DFT results

formula  space group  functional  interband contribution to ε2 at 3 eV  interband contribution to ε2 at 5 eV
V₂Ir₃Pt  Cmmm, orthorhombic  DFT (r2SCAN)  28  8.9
CaPd₃Si₂  P6/mmm, hexagonal  DFT (r2SCAN)  6.4  5.8